Computed values

We ran DFT-r2SCAN on Zn4Li6Sr in P-6m2, no. 187 (at the lattice parameters of SrMg6Zn4) and found that its electronic density of states near the Fermi level (within about 0.4 eV) is 0.459 states/eV per atom, its arithmetic mean of the Voigt and Reuss shear moduli is 7.96 GPa, its E_Hill is 20.89 GPa, its stiffness matrix element C11 is 29.75 GPa, its stiffness matrix element C12 is 8.33 GPa and its stiffness matrix element C13 is 17.27 GPa.
We ran HISS on W5Mo5Nb2 in P2/c, no. 13 ((001) biaxial strain, ε = +1%) and found that its electronic density of states near the Fermi level (within about 0.4 eV) is 0.331 states/eV per atom, its energy difference ΔE with respect to the unstrained lattice is 5.842 meV/atom and its mean in-plane stress (negative in compression) is 5.760 GPa.
When Al6Eu2CaGe6 in P-31m, no. 162 ((0001)-plane biaxial strain: -4.5%, cell clamped out of plane) is calculated with DFT-PBEsol, the electronic density of states near the Fermi level (within about 0.4 eV) is 0.939 states/eV per atom, the spin polarization near the Fermi level is 86.79 %, the maximum site-projected spin moment is 6.502 Bohr magnetons, the energy difference ΔE with respect to the unstrained lattice is 53.11 meV/atom and the mean in-plane stress (negative in compression) is -9.746 GPa.
When Zn4Cu4Pd4Ti2ZrHf in I-42m, no. 121 is calculated with DFT-r2SCAN, the electronic density of states near the Fermi level (within about 0.4 eV) is 0.611 states/eV per atom.
We ran WC on GaCrBr2F in P4/mmm, no. 123 (NSP calculation) and found that its electronic density of states near the Fermi level (within about 0.4 eV) is 1.375 states/eV per atom.
We ran DFT-r2SCAN on GaRhSc in Pnma, no. 62 and found that its electronic density of states near the Fermi level (within about 0.4 eV) is 0.597 states/eV per atom.
We ran BEEF-vdW on Ni4Pt4Fe5 in I4/m, no. 87 and found that its electronic density of states near the Fermi level (within about 0.4 eV) is 1.001 states/eV per atom, its spin polarization near the Fermi level is -50.59 % and its maximum site-projected spin moment is 2.827 Bohr magnetons.
We ran DFT-HSE06 on Ni5CoFe4Mn2 in Pmm2, no. 25 (under uniaxial strain of +1% in the [010] direction, other dimensions fixed) and found that its electronic density of states near the Fermi level (within about 0.4 eV) is 0.385 states/eV per atom, its spin polarization near the Fermi level is -44.49 % and its maximum site-projected spin moment is 3.765 Bohr magnetons.